Simulation summary

Within r2SCAN+rVV10 with HSE06 band edges, P-4m2 CdZnTe2(112) [zincblende (110)] on Cc Cu2SiS3(010), fit 2 is found to have a ΔE_v (film relative to the substrate) of 0.359 eV and a ΔE_c (film relative to the substrate) of -0.618 eV. Within r²SCAN, La₃Ni₃Ga (space group Cmcm) is found to have a B_0 of 70 GPa. fluorite-type PtIn₂(111) on top of fcc copper(111) was studied in r2SCAN+rVV10, where its work of separation equals 2.06 J m-2, its shortest distance across the interface equals 2.60 Å and its contact potential difference Φ(film) − Φ(substrate) equals -0.800 eV. Within r2SCAN+rVV10 with HSE06 band edges, ML gallium(II) sulfide in contact with titanium diselenide (remark: this method failed a lab check: a barrier's change between two contacts, against spectra) is found to have an n-type Schottky barrier height of 1.84 eV and a p-type Schottky barrier height of 1.43 eV. the trigonal MgAl₂C₂(101̄1)/monoclinic bismuth vanadate (111̄) interface was studied in r2SCAN+rVV10 with HSE06 band edges, where its ΔE_v (film relative to the substrate) equals 2.23 eV and its ΔE_c (film relative to the substrate) equals 1.62 eV. Within r2SCAN+rVV10, orthorhombic red lead (100) on top of monoclinic Ba₃As₁₄(010) is found to have a work of separation of 0.899 J m-2, a shortest distance across the interface of 1.78 Å and a dipole-induced potential shift at the interface of 0.223 eV. Within r2SCAN+rVV10 with HSE06 band edges, the rhombohedral molybdenum disulfide (0001)/cubic silicon(111) interface, coincidence cell 2 is found to have a ΔE_v (film relative to the substrate) of 0.00880 eV and a ΔE_c (film relative to the substrate) of 0.304 eV. the indium arsenide–aluminum antimonide heterointerface, coherently strained to (001)-oriented Al₀.₈₁₂₅Ga₀.₁₈₇₅Sb was studied in HSE06 with spin–orbit coupling, where its ΔE_c (second layer relative to the first layer) equals 1.46 eV, its ΔE_v (first layer relative to the second layer) equals -0.124 eV, its calculated band gap of the first layer equals 0.193 eV and its calculated band gap of the second layer equals 1.53 eV. Measurements on the interface of AlSb with InAs find a conduction band offset of 1.35 eV (in size) and a valence band offset of 0.13 eV (AlSb's edge is the higher, (001) face). the monoclinic alumina(100)/cubic barium stannate (100) interface was studied in r2SCAN+rVV10 with HSE06 band edges, where its ΔE_v (film relative to the substrate) equals -0.256 eV and its ΔE_c (film relative to the substrate) equals 3.80 eV. Within r2SCAN+rVV10 with HSE06 band edges, the cubic strontium telluride (100)/trigonal praseodymium(III) oxide (0001) interface (remark: 4f levels left out) is found to have a ΔE_v (film relative to the substrate) of 2.31 eV and a ΔE_c (film relative to the substrate) of -0.692 eV. a tetragonal tantalum arsenide (103) contact on cubic zinc selenide (110) was studied in r2SCAN+rVV10 with HSE06 band edges (remark: this method failed a lab check: a barrier's change between two metals on one substrate), where its n-type Schottky barrier height equals 0.960 eV and its p-type Schottky barrier height equals 1.38 eV. Within r2SCAN+rVV10, the magnesium chloride/germanium diiodide vdW heterojunction is found to have an E_b of 8.90 meV/Å^2, a vdW gap width of 3.52 Å and an interface dipole (ID) of -0.0698 eV. Within r2SCAN+rVV10, Fddd RuGa2(001) on Fm-3m Mg2Sn(111) is found to have a work of separation of 1.70 J m-2, a shortest distance across the interface of 2.66 Å and a dipole-induced potential shift at the interface of 1.32 eV. Within r2SCAN+rVV10, MAX-phase Zr₂InN(0001) on top of cubic indium phosphide (111)B, coincidence cell 2 (remark: this method failed a lab check: work of separation) is found to have a work of separation of 3.76 J m-2. Within r2SCAN+rVV10, AlB2-type yttrium disilicide (112̄0) on top of fcc aluminum(110) is found to have a work of separation of 1.33 J m-2, a shortest distance across the interface of 2.47 Å and a contact potential difference Φ(film) − Φ(substrate) of -0.468 eV. Fm-3m CaSe(100) on I-42d CuInSe2(110), fit 2 was studied in r2SCAN+rVV10, where its work of separation equals 0.546 J m-2, its shortest distance across the interface equals 2.47 Å and its dipole-induced potential shift at the interface equals -1.40 eV. Within r2SCAN+rVV10, hexagonal YGa₂(0001) on top of cubic indium arsenide (111)A is found to have a shortest distance across the interface of 2.66 Å and a dipole-induced potential shift at the interface of -1.09 eV. Within HSE06 with spin–orbit coupling, the silicon–Ge₀.₀₉₃₇₅Si₀.₉₀₆₂₅ heterointerface, coherently strained to (001)-oriented Si₀.₅Ge₀.₅ is found to have a ΔE_c (second layer relative to the first layer) of 0.0722 eV, a ΔE_v (first layer relative to the second layer) of -0.0455 eV, a calculated band gap of the first layer of 0.793 eV and a calculated band gap of the second layer of 0.819 eV. Within r2SCAN+rVV10, fcc palladium(111) on top of tetragonal tellurium dioxide (101) (remark: this method failed a lab check: work of separation) is found to have a work of separation of 1.12 J m-2. Fd-3m SrPd2(100) on Fd-3m Si(100) was studied in r2SCAN+rVV10 (remark: this method failed a lab check: work of separation), where its work of separation equals 2.75 J m-2. Within r2SCAN+rVV10, fcc platinum(100) on top of cubic zirconium oxysulfide (100), coincidence cell 3 (remark: this method failed a lab check: work of separation) is found to have a work of separation of 2.70 J m-2. Within r2SCAN+rVV10, Pca21 HfO2(100) on C2/c BiVO4(010) is found to have a work of separation of 2.34 J m-2, a shortest distance across the interface of 2.22 Å and a dipole-induced potential shift at the interface of 0.132 eV. Within r²SCAN, an amorphous SiO₂/HfO₂ stack with an oxide layer whose cations are 75% tantalum and 25% tellurium (remark: a learned potential made the glass) is found to have a gate threshold voltage shift of -0.516 V, an additional thickness of 3.37 Å and an energy per cation with respect to the bulk crystalline oxide of 0.033 eV. Within r2SCAN+rVV10, I4/mcm Hf2Si(101) on Imma Zn2SnO4(100) [spinel (110)] is found to have a shortest distance across the interface of 1.79 Å and a dipole-induced potential shift at the interface of -1.25 eV.